Simulation summary

Crystal  Space group  Case  Theory  Remark  Magnetic moment [μ_B/atom]
SrCrF6  Fm-3m  -  r²SCAN  -  0.2
Ni$_{2}$Mn  P$\bar{3}$m1, No. 164  -  TM  not the ground state  1.4
NiCO5  P1  spins parallel  rVV10  -  0.3
Na$_{2}$VS$_{2}$F  C2/m, No. 12  +1.12% shear strain between [010] and [100]  PBEsol  -  0.0
Al$_{2}$CoSn  P6$_{3}$/mmc, No. 194  on the lattice of Mg2CoSn  MS-PBEl  -  0.2
Fe$_{5}$Pt$_{4}$Ni  P4/mmm, No. 123  -  HSE06  -  1.9
CoNiCu  P3m1, No. 156  -  vdW-DF-cx  -  0.7
Nb2MnFeIr2Al2  P-4m2  +0.75% biaxial strain in the (001) plane  r²SCAN  -  0.6